First-principles data

low-density a-InGaZnO4 (ρ = 5.24 g/cm³), O atom (bonded to 2 Ga and 1 Zn at 1.84 to 1.93 Å), no defects, quench #5; LAK on r2SCAN geometries (remark: such values missed their lab check; a learned potential made the glass); quadrupole coupling C_Q of ¹⁷O: 5.10 MHz